Computed values

H2* → 2 H* on Al/Ir-terminated IrAl(110)
functional: harmonic transition-state theory on RPBE//rev-vdW-DF2
remark: it probably has a faster way to split; the saddle is mainly another motion than the bond's breaking
log10 of the forward rate constant in s⁻¹ at 200 °C: 9.1
log10 of the forward rate constant in s⁻¹ at 300 °C: 9.5
log10 of the forward rate constant in s⁻¹ at 400 °C: 9.8
log10 of the reverse reaction rate per site in s⁻¹ at unit coverages and 300 °C: 2.6
reactive sticking coefficient at 300 °C (log10): -2.5